First-principles data

LAK on r2SCAN geometries gives an In atom (bonded to 5 O; 3.68 Å from the defect) at an O vacancy (charge 0; the missing O was bonded to 4 In; nearest metals In at 1.7 Å, In at 2.1 Å, In at 2.2 Å, In at 2.4 Å and Ga at 3.4 Å) in amorphous indium gallium zinc oxide with an atomic ratio of In:Ga:Zn = 3:1:2 (remark: such values missed their lab check, which had only other elements; a learned potential made the glass; includes a lasting rearrangement of the glass) a QCC C_Q for In-115 of 131 MHz.